DFT results

amorphous GaF3 (a-GaF3), reaction Ga* + 3 F* + 2 H(Me2amd)(g) → Ga vacancy + GaF(Me2amd)2(g) + 2 HF(g) (Me2amd = N,N'-dimethylacetamidinate) at a top Ga atom (originally bonded to 5 F), 1.39 nm² cell; HSE06-D3(BJ)//r2SCAN+rVV10 (remark: r2SCAN+rVV10 missed its lab check on which materials etch; one site of one small amorphous model); total reaction energy per atom removed 2.23 eV
InF3 bulk phase (R-3c), etch reaction InF3(s) + 2 NMe3(g) → InF3(NMe3)2(g); RPBE//r2SCAN+rVV10 (remark: only r2SCAN+rVV10 has a lab check's verdict); total reaction energy per atom removed 0.05 eV
chlorinated monoclinic HfO2(-111) surface at a Cl coverage of 9.2 nm⁻², reaction Hf* + 4 Cl* + 4 CH3SH(g) → Hf vacancy + Hf(SCH3)4(g) + 4 HCl(g) at a top Hf atom (originally bonded to 4 O and 3 Cl), 1.31 nm² cell; r2SCAN+rVV10 (remark: this method missed its lab check on which materials etch; includes the strain of a crowded layer; may include a rearrangement of the surface); total reaction energy per atom removed 4.37 eV
bare bixbyite Y2O3(111) surface, reaction Y* + 3 Hdmae(g) → Y vacancy holding 3 H + Y(dmae)3(g) (dmae = 2-dimethylaminoethoxide) at a top Y atom (originally bonded to 5 O), 1.94 nm² cell; r2SCAN+rVV10 (remark: this method missed its lab check on which materials etch); total reaction energy per atom removed -0.36 eV